First-principles data

Formula, Symmetry, Case, Theory, Remark, Result
Mn₆Co₅Ge (0 1 0) surface, #65, -, r2SCAN, -, surface energy 2.00 J/m2
MnVO4, Imma, -, r2SCAN, -, largest atomic moment 3.14 μB; magnetisation 0.00 T; lead of parallel spins over the best other order -62 meV per magnetic atom
Ni₇GeO₁₆ (011̄3) surface, #164, NM calculation, r²SCAN+U+rVV10, may be polar, surface energy 1.18 J/m2
LuY₇Cr₈Te₈O₄₈, #2, -, r²SCAN+U, -, density 5.66 g/cm³; energy above competing phases -1 meV/atom
Eu₂VO₄ (1 1 4) surface, #139, -, r2SCAN, -, surface energy 1.30 J/m2
Zn2InPN4, Pmn21, -, r2SCAN, -, bulk modulus 180 GPa
Zr4SiC2, Cmcm, (130) surface, RPBE, -, adsorption energy of H by RPBE -1.24 eV; adsorption energy of N by RPBE -1.98 eV; adsorption energy of H less that of N by RPBE 0.738 eV
TlNbF₆ (011̄2) surface, #148, -, "HSE06, as a correction to r²SCAN+rVV10", -, ionisation energy by HSE06 9.04 eV; electron affinity by HSE06 at the most stable face 3.77 eV
AgCu2SbTe4, I-42m, (101) surface, r²SCAN+rVV10, -, surface energy 0.45 J/m2
rock-salt YN, Fm-3m, -, r²SCAN+rVV10, no self-trapped carrier was found, hole self-trapping energy 0.00 eV
HfTeS, P-3m1, -, rev-vdW-DF2, -, net moment 0.00 μB/atom
PrGeBi (0 2 1) surface, #63, -, r²SCAN+rVV10, -, surface energy 0.80 J/m2